First-principles data

When a neutral Zn vacancy (next to 2 Se and 2 Te) in Se3TeZn4 (Amm2) (32-atom cell, μi = μi(pure element)) is calculated with vdW-DF (remark: doubtful: it includes the strain energy of another functional's geometry), the E_f is 1.64 eV.

We ran rVV10 on a neutral vanadium vacancy in Br2IV (Cmcm) (32-atom cell, μi = μi(pure element)) and found that its E_f is 2.50 eV.

We ran DFT-HSE06 on a neutral native Ca interstitial in Ba3Ca (Fm-3m) (32-atom supercell, Ba-rich conditions) (remark: doubtful: it includes the strain energy of another functional's geometry) and found that its E_f is 1.58 eV.

When a neutral Zn vacancy (next to 14 Zn) in AgHfZn14 (Amm2) (32-atom cell, μi = μi(pure element)) is calculated with optB88-vdW (remark: doubtful: it includes the strain energy of another functional's geometry), the E_f is -0.14 eV.

We ran DFT-r2SCAN on neutral Sn on the As site in As3Sn3Y10 (P-62m) (32-atom cell, μi = μi(pure element)) and found that its E_f is 0.89 eV.

When a neutral Cu-on-Rh antisite (next to 4 Al and 4 Cu) in Rh5CuAl4 (P4/mmm) (40-atom cell, from the pure elements) is calculated with r2SCAN+SOC (remark: doubtful: it includes the strain energy of another functional's geometry), the E_f is 0.59 eV.

When neutral Si on the Hf site in C2HfSi (Pmc21) (32-atom cell, μi = μi(pure element)) is calculated with DFT-HSE06, the E_f is 1.29 eV.

When a neutral Sn vacancy (next to 4 Ge) in Sn3Ge8Si (Pmm2) (24-atom cell, from the pure elements) is calculated with N12 (remark: doubtful: it includes the strain energy of another functional's geometry), the E_f is 2.41 eV.

We ran DFT-r2SCAN on a neutral Zn vacancy (site 2 of 3) in PtZn3 (C2/m) (32-atom supercell, Pt-rich conditions) and found that its E_f is 0.27 eV.

We ran r2SCAN+D4 on a neutral As vacancy (site 3 of 3) in As3B6PSb2 (P3m1) (48-atom cell, μi = μi(pure element)) (remark: doubtful: it includes the strain energy of another functional's geometry) and found that its E_f is 5.55 eV.

We ran PET-OMat-S (machine-learned potential) on neutral Co on the In site in CoInNiSb (Pmma) (32-atom cell, μi = μi(pure element)) and found that its E_f is 1.52 eV.

We ran DFT-r2SCAN on a neutral In-on-P antisite (site 4 of 6) in In7GaP6As2 (Pm) (32-atom cell, from the pure elements) (remark: doubtful) and found that its E_f is 2.34 eV.